Calculations on TaLi2AsO6 in R3 with PBE yield a formation enthalpy of -2.07 eV per atom.
With MACE-MPA-0 (machine-learned potential), we obtain for NiCo4Fe5 in R-3m (remark: without LO-TO splitting) a highest phonon wavenumber at q = 0 (without LO–TO splitting) of 239 1/cm.
Calculations on NbNa3Se4 in I-43m with LDA yield a CBM effective mass of 0.82 m₀.
With mBJ, we obtain for rubidium pertechnetate (RbTcO4) in I41/a (at 3 gigapascals) (remark: doubtful) a direction-averaged hole mass mh (harmonic mean) of 5.385 m₀.
With PBE, we obtain for ZrHfN2 in P4/nmm (under biaxial strain of +1% in the (001) plane) a lattice parameter a of 3.259 Å, a c-axis length of 9.102 Å, a mass density of 10.23 g/cm3, a mean distance to the closest neighbouring atom of 2.254 Å, a d_min(Hf–first shell) of 2.232 Å and a maximum first-shell Hf–neighbour separation r_max of 2.305 Å.
Calculations on ZnSnS2 in Pm (under biaxial strain of -1.5% in the (010) plane) with r2SCAN+rVV10 yield a computed E_gap of 0.00 eV.
Calculations on InGaScAlO6 in R3 (-0.5% uniaxial strain along [0001]) with CHGNet 0.3.0 (machine-learned potential) yield a strain energy Es of 0.143 meV atom⁻¹ and a uniaxial stress (tension positive) of -0.858 GPa.
Calculations on TaSi4C5 in P3m1 (under biaxial strain of +1.5% in the (0001) plane) with GFN1-xTB (tight binding) yield a computed E_gap of 0.00 eV.
With PBEsol, we obtain for YLiTe2 in R-3m (using the LiSbTe2 cell parameters) a lowest zone-center optical phonon frequency (negative if imaginary) of 94.08 1/cm.
With PBE+D3(BJ), we obtain for MoWSe2Te2 in P3m1 (+6.75% shear deformation between [11-20] and [0001]) (remark: doubtful: the differences between the cells may be largely numerical noise or rounding) a CBM effective mass of 0.48 m₀.
With HSE06@PBE, we obtain for AlYS3 in Imma a computed min. direct gap of 2.192 eV.
With r²SCAN, we obtain for a sheet of CdSeMoO6 (+1.5% biaxial strain in its plane) (remark: doubtful) a CBM effective mass of 3.13 m₀.
With PET-MAD-S 1.6+D3(BJ) (machine-learned potential), we obtain for PbSrAsBr in Pmm2 a mean atomic volume of 42.8 A^3/atom.
With revTPSS, we obtain for zinc-blende SiGe (at 2 gigapascals) a computed min. direct gap of 2.028 eV.
With PBEsol, we obtain for GaSc5YN7 in Cm (under biaxial strain of +0.8% in the (001) plane) a lattice parameter a of 10.63 Å, a unit-cell edge length b of 3.204 Å, a c-axis length of 9.590 Å, a mass density of 4.928 g/cm3, a mean distance to the closest neighbouring atom of 2.195 Å and a d_min(Ga–first shell) of 2.091 Å.
Calculations on Ti3ZrSi8 in Pmm2 with PBEsol yield an electronic density of states near the Fermi level (within about 0.4 eV) of 0.272 states/eV per atom.
With PBE, we obtain for cadmium germanium arsenide (CdGeAs2) in Pmn21 a configurational energy (I-42d ordering taken as zero) of 53.83 meV atom⁻¹.
Calculations on Mg2CdZnS4 in I-42m (+2.4% biaxial strain in the (001) plane, other dimensions held) with PBE yield a lowest zone-center optical phonon frequency (negative if imaginary) of 75.93 1/cm, an average ε∞ of 4.957, an orientationally averaged refractive index in the long-wavelength limit of 2.227 and a refractive index difference ne − no of -0.047.
With LDA, we obtain for FeCoNi in P3m1 (+0.5% biaxial strain in the (0001) plane) a computed E_gap of 0.00 eV.
With GFN1-xTB (tight binding), we obtain for β-silicon nitride (under biaxial strain of +0.5% in the (0001) plane) a strain energy Es of 0.725 meV atom⁻¹ and a ⟨σ∥⟩ (tension positive) of 2.040 GPa.
Calculations on NbVO4 in I-4m2 (ferromagnetic) with PBEsol yield an electronic density of states near the Fermi level (within about 0.4 eV) of 0.524 states/eV per atom, a spin polarisation near the Fermi level of 86.69 % and a largest atomic spin magnetic moment of 1.646 μ_B.
With PBEsol, we obtain for NbScLaNaO6 in C2/m ([100] axis strained uniaxially by +3%) (remark: doubtful) a direction-averaged hole mass mh (harmonic mean) of 3.524 m₀.
Calculations on NbSi6C5Ge2 in R3m with PET-OMAD-S (machine-learned potential) yield a formation enthalpy of 0.12 eV per atom.
With PBE+D3(BJ), we obtain for W2Mo2Se7Te in Pm a computed E_gap of 0.71 eV.